Compound & Space group & Case & Method & Average volume per atom [A^3/atom] \\
\hline
Nb$_{4}$Ta$_{3}$ & I4/mmm, #139 & under biaxial strain of -2.4% in the (001) plane & MS-B86bl & 17.4 \\
RhNaCs$_{2}$Cl$_{6}$ & Fm$\bar{3}$m, #225 & - & PET-OMat-S (machine-learned potential) & 28.6 \\
BiLa$_{3}$Sc$_{4}$O$_{12}$ & P1, #1 & - & r2SCAN & 13.5 \\
Sc2Cu2S2TeSe & Cm & - & r2SCAN & 20.8 \\